DFT results

1. MgZr2Be2 (P4/mbm), (310) surface: DFT-r2SCAN electron work function 3.93 eV